Relaxed structures from a DFT study of Au on Si's site in SiC (F-43m)

They can include metastable forms and reference structures, such as a clean host or a free molecule. Learned potentials proposed many of the starting structures, and made any amorphous part.

A periodic cell (AuC128Si127, charge +1, net moment 2 μB), relaxed in HSE06:
256
Lattice="-8.6976 8.6976 8.6976 8.6976 -8.6976 8.6976 8.6976 8.6976 -8.6976" pbc="T T T"
C 7.499 7.501 -7.501
Si 8.735 6.493 -6.493
Si 6.491 8.736 -6.492
C 7.606 5.427 -5.427
C 5.426 7.606 -5.427
Si 4.349 4.35 -4.35
Si 8.704 4.34 -4.34
Si 6.523 6.524 -4.342
Si 4.339 8.704 -4.339
C 3.262 3.262 -3.262
C 7.609 3.26 -3.26
C 11.954 3.264 -3.264
C 5.435 5.436 -3.261
C 9.784 5.436 -3.259
C 3.259 7.61 -3.26
C 7.611 7.611 -3.262
C 5.435 9.785 -3.259
C 3.263 11.954 -3.264
Si 4.354 2.178 -2.178
Si 8.698 2.172 -2.172
Si 13.037 2.178 -2.178
Si 6.525 4.349 -2.173
Si 10.87 4.349 -2.172
Si 2.177 4.354 -2.178
Si 4.349 6.525 -2.173
Si 8.698 6.523 -2.172
Si 2.172 8.698 -2.172
Si 6.523 8.698 -2.172
Si 4.349 10.871 -2.172
Si 2.178 13.037 -2.178
C 16.154 1.207 -1.207
C 1.208 16.155 -1.208
C 3.262 1.086 -1.086
C 7.609 1.087 -1.087
C 11.958 1.088 -1.088
C 1.086 3.262 -1.086
C 5.436 3.262 -1.087
C 9.784 3.261 -1.087
C 3.262 5.437 -1.087
C 7.61 5.436 -1.087
C 1.086 7.609 -1.087
C 5.436 7.611 -1.087
C 3.261 9.784 -1.087
C 1.088 11.959 -1.088
Au 0.009 0.01 -0.009
Si 4.354 -0.002 0.002
Si 8.697 0 0
Si 13.038 0.001 -0.001
Si 2.204 2.204 -0.009
Si 6.524 2.174 0
Si 10.869 2.175 0
Si 8.697 4.349 0
Si -0.002 4.354 0.002
Si 4.358 4.358 -0.003
Si 2.174 6.524 0
Si 6.525 6.526 0
Si 0 8.697 0
Si 4.348 8.697 0
Si 2.174 10.87 0
Si 0.001 13.039 -0.001
C 3.268 -1.091 1.091
C 7.609 -1.087 1.087
C 11.959 -1.087 1.087
C 5.435 1.087 1.088
C 9.784 1.085 1.085
C 14.124 1.095 1.088
C -1.091 3.268 1.091
C 3.277 3.277 1.097
C 7.609 3.26 1.086
C 11.955 3.264 1.087
C 1.087 5.436 1.088
C 5.439 5.439 1.087
C 9.783 5.437 1.088
C -1.087 7.61 1.087
C 3.26 7.61 1.086
C 7.611 7.611 1.088
C 1.085 9.785 1.085
C 5.436 9.783 1.088
C -1.087 11.959 1.087
C 3.264 11.955 1.087
C 1.094 14.125 1.087
C 1.208 1.208 1.241
Si 4.358 -2.18 2.18
Si 8.698 -2.172 2.172
Si 13.039 -2.174 2.174
Si 2.215 -0.013 2.213
Si 6.524 -0.001 2.175
Si 10.869 0 2.174
Si -0.013 2.215 2.213
Si 4.358 2.175 2.181
Si 8.696 2.17 2.17
Si 13.035 2.183 2.18
Si 6.524 4.348 2.172
Si 10.868 4.349 2.173
Si -2.18 4.358 2.18
Si 2.175 4.358 2.181
Si -0.001 6.524 2.175
Si 4.348 6.524 2.172
Si 8.696 6.523 2.173
Si -2.173 8.698 2.172
Si 2.169 8.696 2.17
Si 6.522 8.697 2.173
Si 0 10.87 2.174
Si 4.348 10.868 2.173
Si -2.174 13.039 2.174
Si 2.182 13.035 2.18
C 3.262 -3.263 3.263
C 7.61 -3.259 3.259
C 11.958 -3.262 3.262
C 1.094 -1.087 3.271
C 5.439 -1.088 3.264
C 9.785 -1.087 3.261
C -1.088 1.094 3.271
C 3.286 1.091 3.287
C 7.61 1.085 3.261
C 11.956 1.087 3.262
C -3.263 3.263 3.263
C 1.091 3.286 3.287
C 5.439 3.263 3.264
C 9.784 3.254 3.254
C -1.088 5.439 3.264
C 3.263 5.44 3.264
C 7.609 5.434 3.259
C -3.259 7.61 3.258
C 1.085 7.61 3.261
C 5.433 7.61 3.259
C -1.087 9.785 3.261
C 3.253 9.784 3.254
C -3.262 11.959 3.262
C 1.087 11.957 3.262
Si 4.349 -4.35 4.35
Si 8.7 -4.34 4.34
Si 6.525 -2.174 4.35
Si 10.871 -2.173 4.349
Si 8.697 -0.001 4.349
Si 6.524 2.171 4.349
Si 10.869 2.173 4.349
Si -4.35 4.35 4.35
Si 4.347 4.348 4.348
Si 8.694 4.334 4.334
Si -2.174 6.525 4.35
Si 2.17 6.524 4.349
Si 6.517 6.518 4.34
Si 10.872 6.517 4.34
Si -4.34 8.7 4.34
Si -0.001 8.697 4.349
Si 4.333 8.695 4.334
Si 8.695 8.696 4.344
Si -2.173 10.871 4.348
Si 2.172 10.869 4.349
Si 6.516 10.873 4.34
Si 2.182 -2.18 4.36
Si 0.001 0.001 4.356
Si 4.363 -0.003 4.364
Si -2.18 2.183 4.36
Si 2.178 2.178 4.358
Si -0.003 4.364 4.364
C 7.6 -5.421 5.421
C 5.433 -3.258 5.435
C 9.785 -3.261 5.436
C 3.264 -1.087 5.44
C 7.611 -1.088 5.437
C 1.088 1.088 5.437
C 5.443 1.087 5.444
C 9.784 1.086 5.436
C -1.087 3.264 5.44
C 3.263 3.264 5.441
C 7.61 3.258 5.434
C -3.258 5.434 5.435
C 1.086 5.443 5.444
C 5.434 5.435 5.435
C 9.789 5.411 5.412
C -5.421 7.601 5.421
C -1.088 7.612 5.437
C 3.257 7.611 5.434
C 7.606 7.607 5.43
C -3.261 9.785 5.435
C 1.086 9.784 5.436
C 5.41 9.789 5.412
Si 8.707 -6.494 6.494
Si 6.516 -4.34 6.523
Si 4.348 -2.173 6.527
Si 8.697 -2.174 6.524
Si 2.174 0 6.526
Si 6.527 -0.001 6.528
Si 0 2.175 6.526
Si 4.349 2.172 6.525
Si 8.697 2.172 6.523
Si -2.174 4.349 6.527
Si 2.171 4.349 6.525
Si 6.517 4.338 6.515
Si -4.34 6.517 6.523
Si -0.002 6.527 6.528
Si 4.337 6.518 6.515
Si 8.685 6.485 6.483
Si -6.493 8.707 6.493
Si -2.174 8.698 6.523
Si 2.171 8.698 6.523
Si 6.484 8.685 6.483
C 5.41 -5.411 7.606
C 3.253 -3.254 7.611
C 7.61 -3.262 7.611
C 1.085 -1.085 7.61
C 5.436 -1.087 7.612
C -1.086 1.085 7.61
C 3.261 1.087 7.611
C 7.612 1.087 7.612
C -3.254 3.253 7.611
C 1.086 3.261 7.611
C 5.435 3.259 7.611
C -5.412 5.411 7.606
C -1.088 5.437 7.612
C 3.259 5.435 7.611
C 7.61 5.427 7.603
C -3.262 7.61 7.61
C 1.087 7.612 7.612
C 5.426 7.61 7.603
Si 6.484 -6.483 8.711
Si 4.333 -4.334 8.701
Si 2.169 -2.17 8.699
Si 6.522 -2.173 8.699
Si 0 0 8.698
Si 4.348 0 8.698
Si -2.171 2.17 8.699
Si 2.172 2.172 8.697
Si 6.523 2.172 8.697
Si -4.334 4.334 8.701
Si -0.001 4.349 8.698
Si 4.339 4.34 8.691
Si -6.483 6.484 8.71
Si -2.174 6.523 8.699
Si 2.171 6.523 8.697
Si 6.491 6.492 8.66
C 5.433 -3.259 9.786
C 3.26 -1.086 9.786
C 1.086 1.087 9.786
C 5.436 1.087 9.785
C -1.086 3.26 9.786
C 3.259 3.26 9.786
C -3.259 5.433 9.786
C 1.087 5.436 9.785
C 5.426 5.427 9.789
Si 4.348 -2.172 10.872
Si 2.174 0 10.871
Si 0 2.174 10.871
Si 4.349 2.174 10.87
Si -2.172 4.348 10.872
Si 2.173 4.349 10.87
C 3.263 -3.264 11.956
C 1.087 -1.088 11.96
C -1.088 1.087 11.96
C 3.262 1.088 11.959
C -3.264 3.263 11.956
C 1.087 3.262 11.959
Si 2.177 2.178 13.041
C 1.086 1.086 14.133

A periodic cell (AuC128Si127, net moment 1 μB), relaxed in r2SCAN:
256
Lattice="-8.7134 8.7134 8.7134 8.7134 -8.7134 8.7134 8.7134 8.7134 -8.7134" pbc="T T T"
Si 8.718 6.509 -6.51
Si 6.509 8.718 -6.51
C 7.62 5.423 -5.423
C 5.423 7.62 -5.423
Si 4.356 4.356 -4.356
Si 6.531 6.532 -4.351
Si 8.714 4.345 -4.345
Si 4.345 8.715 -4.345
C 3.267 3.268 -3.268
C 7.624 3.261 -3.261
C 11.977 3.27 -3.27
C 5.443 5.444 -3.264
C 9.802 5.445 -3.266
C 3.26 7.625 -3.261
C 7.624 7.624 -3.268
C 5.444 9.803 -3.266
C 3.27 11.977 -3.27
Si 4.36 2.18 -2.18
Si 8.714 2.175 -2.175
Si 13.064 2.182 -2.182
Si 2.18 4.36 -2.18
Si 6.536 4.356 -2.177
Si 10.89 4.358 -2.177
Si 4.355 6.536 -2.177
Si 8.713 6.535 -2.179
Si 2.174 8.714 -2.175
Si 6.535 8.713 -2.179
Si 4.358 10.89 -2.177
Si 2.182 13.064 -2.182
C 16.197 1.226 -1.226
C 1.227 16.198 -1.227
C 3.272 1.091 -1.091
C 7.623 1.088 -1.088
C 11.981 1.09 -1.09
C 1.09 3.272 -1.091
C 5.448 3.269 -1.089
C 9.803 3.267 -1.088
C 3.269 5.448 -1.089
C 7.625 5.447 -1.09
C 1.087 7.624 -1.088
C 5.446 7.625 -1.09
C 3.267 9.803 -1.088
C 1.089 11.981 -1.09
Au 0.012 0.013 -0.013
Si 4.357 0 0
Si 8.713 0 0
Si 13.069 0 0
Si 2.204 2.204 -0.003
Si 6.534 2.178 0
Si 10.892 2.178 0
Si 0 4.357 0
Si 4.368 4.369 -0.001
Si 8.713 4.357 0
Si 2.178 6.535 0
Si 6.539 6.539 -0.001
Si 0 8.713 0
Si 4.356 8.713 0
Si 2.178 10.892 0
Si 0 13.07 0
C 3.272 -1.091 1.091
C 7.623 -1.087 1.087
C 11.981 -1.09 1.089
C 5.445 1.09 1.089
C 9.803 1.088 1.087
C 14.154 1.091 1.091
C -1.091 3.272 1.091
C 3.291 3.291 1.093
C 7.624 3.267 1.088
C 11.979 3.269 1.089
C 1.089 5.446 1.089
C 9.801 5.447 1.089
C 5.453 5.453 1.089
C -1.088 7.624 1.087
C 3.267 7.624 1.088
C 7.626 7.626 1.09
C 1.087 9.803 1.087
C 5.446 9.802 1.089
C -1.09 11.982 1.089
C 3.269 11.979 1.089
C 1.091 14.155 1.091
C 16.196 -1.23 1.228
C 1.227 1.227 1.228
Si 4.361 -2.18 2.18
Si 8.714 -2.175 2.174
Si 13.064 -2.182 2.182
Si 2.205 -0.005 2.204
Si 6.535 0 2.178
Si 10.892 0 2.178
Si -0.005 2.205 2.204
Si 4.362 2.182 2.181
Si 8.713 2.175 2.174
Si 13.066 2.18 2.18
Si -2.181 4.361 2.18
Si 2.182 4.363 2.181
Si 6.536 4.358 2.177
Si 10.89 4.356 2.177
Si 0 6.535 2.178
Si 4.358 6.536 2.177
Si 8.713 6.535 2.179
Si -2.175 8.714 2.174
Si 2.174 8.713 2.174
Si 6.535 8.714 2.179
Si 0 10.892 2.178
Si 4.355 10.891 2.177
Si -2.182 13.064 2.182
Si 2.18 13.066 2.18
C 3.268 -3.268 3.268
C 7.624 -3.26 3.26
C 11.977 -3.27 3.27
C 1.091 -1.091 3.271
C 5.448 -1.089 3.269
C 9.803 -1.088 3.267
C -1.091 1.091 3.271
C 3.29 1.093 3.29
C 7.624 1.088 3.267
C 11.978 1.089 3.269
C -3.268 3.268 3.268
C 1.093 3.29 3.29
C 5.45 3.27 3.27
C 9.802 3.261 3.26
C -1.089 5.448 3.269
C 7.624 5.445 3.265
C 3.27 5.45 3.27
C -3.261 7.625 3.26
C 1.088 7.624 3.267
C 5.444 7.624 3.265
C -1.088 9.803 3.267
C 3.26 9.802 3.26
C -3.27 11.977 3.27
C 1.089 11.979 3.269
Si 8.714 -4.345 4.345
Si 8.712 4.345 4.345
Si -4.345 8.714 4.345
Si 4.345 8.712 4.345
Si 4.356 -4.356 4.356
Si 2.18 -2.18 4.36
Si 6.536 -2.177 4.355
Si 10.89 -2.177 4.358
Si 0 0 4.357
Si 4.368 -0.001 4.368
Si 8.713 0 4.357
Si -2.181 2.18 4.36
Si 2.182 2.182 4.362
Si 6.536 2.177 4.358
Si 10.89 2.177 4.356
Si -4.356 4.356 4.356
Si -0.001 4.368 4.368
Si 4.357 4.357 4.357
Si -2.177 6.536 4.355
Si 2.177 6.536 4.358
Si 6.533 6.533 4.352
Si 0 8.713 4.357
Si -2.177 10.89 4.358
Si 2.177 10.891 4.356
C 7.62 -5.423 5.423
C 5.443 -3.263 5.443
C 9.802 -3.265 5.444
C 3.268 -1.089 5.448
C 7.625 -1.089 5.446
C 1.089 1.09 5.445
C 9.801 1.089 5.446
C -1.089 3.269 5.448
C 3.269 3.27 5.45
C 7.624 3.265 5.444
C -3.264 5.443 5.443
C 5.445 5.446 5.446
C 9.806 5.423 5.423
C -5.423 7.621 5.422
C -1.09 7.625 5.446
C 3.265 7.624 5.444
C 7.622 7.622 5.441
C -3.266 9.803 5.444
C 1.089 9.802 5.446
C 5.423 9.807 5.423
C 5.453 1.089 5.453
C 1.088 5.453 5.453
Si 8.717 -6.51 6.51
Si 6.531 -4.351 6.531
Si 4.355 -2.177 6.536
Si 8.713 -2.179 6.535
Si 2.178 0 6.534
Si 6.538 0 6.539
Si 0 2.178 6.534
Si 4.357 2.177 6.536
Si 8.713 2.179 6.535
Si -2.177 4.356 6.536
Si 2.177 4.358 6.536
Si 6.533 4.353 6.533
Si -4.351 6.532 6.531
Si -0.001 6.539 6.539
Si 4.352 6.533 6.533
Si 8.708 6.509 6.508
Si -6.509 8.717 6.51
Si -2.179 8.713 6.535
Si 2.178 8.713 6.535
Si 6.508 8.708 6.509
C 5.423 -5.423 7.62
C 3.26 -3.261 7.624
C 7.623 -3.268 7.624
C 1.087 -1.087 7.624
C 5.446 -1.089 7.625
C -1.088 1.087 7.624
C 3.266 1.088 7.624
C 7.626 1.09 7.626
C -3.261 3.261 7.624
C 1.088 3.267 7.624
C 5.444 3.265 7.624
C -5.423 5.423 7.62
C -1.09 5.446 7.625
C 3.265 5.444 7.624
C 7.622 5.441 7.622
C -3.268 7.624 7.624
C 1.089 7.626 7.626
C 5.44 7.622 7.622
Si 6.508 -6.508 8.72
Si 4.345 -4.345 8.714
Si 2.174 -2.175 8.714
Si 6.535 -2.179 8.713
Si 0 0 8.713
Si 4.356 0 8.713
Si -2.175 2.175 8.714
Si 2.174 2.174 8.713
Si 6.535 2.179 8.713
Si -4.345 4.345 8.714
Si 4.344 4.345 8.712
Si 0 4.357 8.713
Si -6.508 6.509 8.719
Si -2.179 6.535 8.713
Si 2.178 6.535 8.713
Si 6.508 6.509 8.708
C 5.444 -3.265 9.802
C 3.267 -1.088 9.803
C 1.087 1.087 9.803
C 5.446 1.089 9.801
C -1.088 3.267 9.803
C 3.26 3.26 9.802
C -3.266 5.444 9.802
C 1.089 5.447 9.801
C 5.422 5.423 9.806
Si 4.358 -2.177 10.89
Si 2.178 0 10.892
Si 0 2.178 10.892
Si 4.355 2.177 10.89
Si -2.177 4.358 10.89
Si 2.177 4.356 10.89
C 3.27 -3.27 11.977
C 1.09 -1.09 11.981
C -1.09 1.09 11.981
C 3.269 1.089 11.979
C -3.27 3.27 11.977
C 1.089 3.269 11.979
Si 2.182 -2.182 13.064
Si 0 0 13.069
Si -2.182 2.182 13.064
Si 2.18 2.18 13.066
C 1.09 1.091 14.155

A periodic cell (AuC128Si127, net moment 1 μB), relaxed in HSE06:
256
Lattice="-8.6976 8.6976 8.6976 8.6976 -8.6976 8.6976 8.6976 8.6976 -8.6976" pbc="T T T"
C 7.47 7.471 -7.471
Si 8.704 6.495 -6.495
Si 6.495 8.705 -6.495
C 7.605 5.413 -5.413
C 5.412 7.606 -5.413
Si 4.347 4.348 -4.348
Si 8.698 4.337 -4.337
Si 6.519 6.519 -4.342
Si 4.336 8.699 -4.337
C 3.261 3.261 -3.261
C 7.61 3.254 -3.254
C 11.955 3.264 -3.264
C 5.433 5.433 -3.257
C 9.784 5.435 -3.259
C 3.254 7.611 -3.254
C 7.609 7.61 -3.262
C 5.434 9.785 -3.259
C 3.263 11.955 -3.264
Si 4.352 2.176 -2.176
Si 8.697 2.171 -2.17
Si 13.041 2.178 -2.178
Si 6.524 4.347 -2.173
Si 10.87 4.35 -2.173
Si 2.175 4.352 -2.176
Si 4.347 6.524 -2.173
Si 8.697 6.523 -2.174
Si 2.17 8.698 -2.17
Si 6.523 8.698 -2.174
Si 4.349 10.871 -2.173
Si 2.177 13.041 -2.178
C 16.172 1.22 -1.219
C 1.219 16.173 -1.219
C 3.265 1.088 -1.088
C 7.609 1.085 -1.085
C 11.959 1.088 -1.088
C 1.088 3.266 -1.088
C 5.437 3.263 -1.087
C 9.784 3.261 -1.086
C 3.262 5.438 -1.087
C 7.611 5.437 -1.087
C 1.085 7.61 -1.085
C 5.436 7.611 -1.087
C 3.26 9.785 -1.086
C 1.087 11.96 -1.088
Au 0.011 0.011 -0.01
Si 4.349 0 0
Si 8.697 0 0
Si 13.045 0 0
Si 2.2 2.2 -0.004
Si 6.522 2.174 0
Si 10.872 2.174 0
Si 0 4.35 0
Si 8.697 4.349 0
Si 4.36 4.36 0
Si 2.174 6.523 0
Si 6.527 6.527 0
Si 0 8.698 0
Si 4.348 8.698 0
Si 2.174 10.872 0
Si -0.001 13.045 0
C 3.266 -1.089 1.09
C 7.609 -1.085 1.085
C 11.959 -1.088 1.088
C 5.435 1.088 1.088
C 9.785 1.086 1.086
C 14.128 1.09 1.09
C -1.09 3.267 1.09
C 3.284 3.285 1.09
C 7.61 3.261 1.086
C 11.957 3.263 1.087
C 1.087 5.436 1.088
C 5.443 5.443 1.087
C 9.783 5.437 1.087
C -1.086 7.61 1.085
C 3.26 7.61 1.086
C 7.612 7.612 1.088
C 1.085 9.786 1.086
C 5.436 9.784 1.087
C -1.088 11.96 1.088
C 3.263 11.957 1.087
C 1.089 14.129 1.09
C 1.22 1.22 1.222
Si 4.353 -2.177 2.177
Si 8.697 -2.17 2.171
Si 13.04 -2.178 2.178
Si 2.201 -0.006 2.201
Si 6.523 0 2.174
Si 10.872 0 2.174
Si -0.007 2.202 2.201
Si 4.354 2.178 2.178
Si 8.697 2.171 2.171
Si 13.041 2.177 2.177
Si 6.524 4.35 2.173
Si 10.87 4.348 2.173
Si -2.177 4.354 2.177
Si 2.178 4.354 2.177
Si 0 6.523 2.174
Si 4.349 6.525 2.173
Si 8.697 6.524 2.175
Si -2.171 8.698 2.171
Si 2.17 8.697 2.171
Si 6.523 8.698 2.175
Si -0.001 10.872 2.174
Si 4.347 10.871 2.173
Si -2.179 13.04 2.178
Si 2.176 13.042 2.177
C 3.262 -3.262 3.262
C 7.61 -3.254 3.254
C 11.954 -3.264 3.265
C 1.089 -1.089 3.267
C 5.438 -1.087 3.263
C 9.785 -1.086 3.261
C -1.09 1.09 3.267
C 3.283 1.091 3.284
C 7.61 1.086 3.261
C 11.957 1.087 3.263
C -3.263 3.262 3.262
C 1.091 3.284 3.284
C 5.44 3.264 3.264
C 9.784 3.255 3.255
C -1.088 5.438 3.263
C 3.263 5.44 3.264
C 7.61 5.435 3.26
C -3.255 7.611 3.254
C 1.086 7.61 3.261
C 5.434 7.611 3.26
C -1.087 9.785 3.261
C 3.254 9.785 3.255
C -3.265 11.955 3.265
C 1.087 11.957 3.263
Si 4.348 -4.348 4.349
Si 8.698 -4.337 4.337
Si 6.524 -2.173 4.348
Si 8.697 0 4.349
Si 6.524 2.173 4.35
Si 10.87 2.173 4.348
Si -4.349 4.349 4.349
Si 4.349 4.349 4.349
Si 8.696 4.338 4.338
Si -2.174 6.525 4.348
Si 2.173 6.525 4.35
Si 6.52 6.521 4.344
Si -4.338 8.698 4.337
Si -0.001 8.698 4.349
Si 4.337 8.697 4.338
Si 2.173 10.871 4.348
Si 2.176 -2.177 4.353
Si 10.87 -2.173 4.35
Si -0.001 0 4.35
Si 4.36 -0.001 4.36
Si -2.177 2.177 4.353
Si 2.177 2.178 4.354
Si -0.001 4.36 4.36
Si -2.174 10.871 4.35
C 7.607 -5.413 5.413
C 5.433 -3.258 5.434
C 9.784 -3.26 5.435
C 3.262 -1.087 5.438
C 7.611 -1.087 5.437
C 1.087 1.088 5.436
C 5.443 1.087 5.443
C 9.783 1.087 5.437
C -1.087 3.263 5.438
C 3.264 3.264 5.44
C 7.61 3.26 5.435
C -3.258 5.434 5.434
C 1.087 5.443 5.443
C 5.435 5.436 5.436
C 9.788 5.414 5.414
C -5.414 7.607 5.413
C -1.088 7.611 5.437
C 3.259 7.611 5.435
C 7.608 7.608 5.431
C -3.26 9.785 5.435
C 1.087 9.784 5.437
C 5.413 9.789 5.414
Si 8.701 -6.497 6.498
Si 6.52 -4.343 6.52
Si 4.347 -2.173 6.525
Si 8.697 -2.175 6.524
Si 2.174 0 6.523
Si 6.526 0 6.527
Si 0 2.174 6.523
Si 4.349 2.173 6.525
Si 8.697 2.175 6.524
Si -2.174 4.348 6.525
Si 2.173 4.35 6.525
Si 6.52 4.344 6.521
Si -4.344 6.52 6.519
Si -0.001 6.527 6.527
Si 4.344 6.521 6.521
Si 8.69 6.497 6.497
Si -6.498 8.702 6.498
Si -2.175 8.698 6.524
Si 2.174 8.698 6.524
Si 6.496 8.691 6.496
C 5.413 -5.414 7.607
C 3.254 -3.254 7.611
C 7.609 -3.262 7.61
C 1.085 -1.085 7.61
C 5.436 -1.087 7.611
C -1.086 1.085 7.61
C 3.26 1.086 7.61
C 7.612 1.088 7.612
C -3.255 3.255 7.611
C 1.086 3.261 7.61
C 5.434 3.26 7.611
C -5.414 5.414 7.607
C -1.088 5.437 7.611
C 3.259 5.435 7.611
C 7.608 5.431 7.609
C -3.263 7.61 7.61
C 1.087 7.612 7.612
C 5.431 7.608 7.608
Si 6.496 -6.496 8.704
Si 4.337 -4.337 8.698
Si 2.17 -2.171 8.698
Si 6.523 -2.175 8.698
Si 0 0 8.698
Si 4.348 0 8.698
Si -2.171 2.171 8.698
Si 2.17 2.171 8.698
Si 6.523 2.175 8.698
Si -4.338 4.338 8.698
Si 0 4.349 8.698
Si 4.337 4.337 8.697
Si -6.497 6.497 8.704
Si -2.175 6.523 8.698
Si 2.174 6.523 8.698
Si 6.495 6.495 8.691
C 5.434 -3.259 9.785
C 3.26 -1.086 9.785
C 1.085 1.086 9.786
C 5.436 1.088 9.784
C -1.087 3.261 9.785
C 3.254 3.255 9.785
C -3.26 5.435 9.785
C 1.087 5.437 9.784
C 5.412 5.413 9.789
Si 4.349 -2.173 10.871
Si 2.174 0 10.873
Si -0.001 2.174 10.873
Si 4.347 2.173 10.871
Si -2.174 4.35 10.871
Si 2.172 4.348 10.871
C 3.263 -3.264 11.955
C 1.087 -1.088 11.96
C -1.088 1.088 11.96
C 3.262 1.087 11.958
C -3.264 3.264 11.955
C 1.086 3.263 11.958
Si 2.178 -2.177 13.041
Si -0.001 0 13.046
Si -2.178 2.178 13.041
Si 2.175 2.176 13.043
C 1.088 1.088 14.13
